When Rh4Ca2GeP3 (P-4m2) is calculated with r2SCAN, the mean Bader charge on calcium atoms is 1.41 e, the mean Bader charge on rhodium atoms is -0.47 e, the mean Bader charge on germanium atoms is 0.31 e and the mean Bader charge on phosphorus atoms is -0.41 e.

We ran HSE06 on CuDyGe (P63mc) (remark: 4f levels left out) and found that its calculated energy band gap is 0.00 eV.